Calculated properties

Calculations on a Ga atom (with a share of the trapped electrons; neighbours O at 1.88, 1.94 and 1.97 Å; nearest metal Zn at 2.44 Å; 1.76 Å from the defect) at an O vacancy (charge 0; the missing O was bonded to 1 In, 1 Ga and 2 Zn; nearest metals Zn at 1.7 Å, Ga at 1.8 Å, Zn at 2.3 Å, In at 2.4 Å and Zn at 2.9 Å) in amorphous InGaZnO4 generated with a cooling rate of 3 K/ps with LAK on r2SCAN geometries (remark: such values missed their lab check; a learned potential made the glass; the sign means little, as η is near 1) yield a ⁷¹Ga quadrupole coupling C_Q (eQV_zz/h) of 28.8 MHz and an electric-field-gradient (EFG) asymmetry η of 0.97.